First-principles data

Crystal & Space group & System & Method & Remark & Result \\
\hline
MnGa$_{2}$Al$_{6}$ & P$\bar{6}$2m & - & HSE12 & - & theoretical band gap 0.0 eV \\
MgTa$_{2}$Sn & P4/mmm & on the lattice of MgZr2Sn & SCAN & - & electronic density of states near the Fermi level (within about 0.2 eV) 0.506 states/eV per atom; Fermi-surface average of v$_{F}$ 4.462 10⁵ m/s \\
ordered Ga$_{0.25}$Al$_{0.75}$Sb & Pm & - & DFT-PBEsol & - & incompressibility 53 GPa \\
SrV2PdO8 & P-3 & - & LDA+U & - & lowest zone-center optical phonon frequency (negative if imaginary) 53.79 cm⁻¹; average high-frequency dielectric constant 5.848; direction-averaged n(0) 2.418; birefringence Δn (n$_{e}$ − n$_{o}$) -0.196 \\
LaZr$_{2}$Zn & P4/mmm & - & DFT-PBEsol & - & e-ph resistivity at 300 K (I ∥ ab) 36.85 μΩ cm; phonon-limited resistivity along the c axis at 300 K 68.20 μΩ cm; total EPC strength λ 0.482; mean free path of electrons at 300 K 4.221 nm \\
CaBi$_{2}$O$_{6}$ & P$\bar{3}$1m & +1% biaxial strain in the (0001) plane, other dimensions held & DSH & - & theoretical minimum vertical band gap 4.073 eV \\
LaMg2Si2 & I4/mmm & - & DFT-r2SCAN & - & bulk resistivity at room temperature 22 μΩ cm \\
CoI$_{3}$ & R$\bar{3}$ & at 1.5 GPa & rVV10 & - & lowest zone-center optical phonon frequency (negative if imaginary) 62.76 cm⁻¹ \\
ordered GaP$_{0.2}$As$_{0.4}$Sb$_{0.4}$ & Imm2 & - & optPBE-vdW & - & ΔE$_{f}$ -0.2 eV per atom \\
ordered TiSnTe$_{1.5}$S$_{0.5}$Se$_{2}$ & P1 & +3.6% shear strain between [010] and [001] & DFT-PBEsol & without LO-TO splitting & highest optical phonon frequency at Γ 407 cm⁻¹ \\
InYO$_{2}$ & P6$_{3}$/mmc & - & DFT-PBEsol & - & cell volume per atom 17 Å³ per atom \\
NaLaSe$_{2}$ & R$\bar{3}$m & - & WC & - & cell volume per atom 28 Å³ per atom \\
SrSiSO$_{6}$ & P312 & - & DFT-r2SCAN & - & density 4.064 g/cm3; ⟨d$_{NN}$⟩ 1.777 Å; cell length a 4.598 Å; c lattice constant 5.440 Å; mean bond length between the Si site and its 6 nearest neighbours 1.774 Å \\
RbCdSbBr3Cl3 & P1 & - & DFT-r2SCAN & - & m$_{e}$* 1.15 mₑ \\
FeIn2Si & P63/mmc & - & PBEsol+DMFT & - & max. long-lived d moment (PM state) 0.730 Bohr magnetons; largest equal-time local magnetic moment of any d shell 1.837 Bohr magnetons; mass enhancement factor 1.659 \\
ordered Mg$_{0.5}$Cd$_{0.5}$SiP$_{2}$ & I$\bar{4}$ & -2.4% biaxial strain in the (001) plane & DFT-HSE06 & - & lowest zone-center optical phonon frequency (negative if imaginary) 89.55 cm⁻¹ \\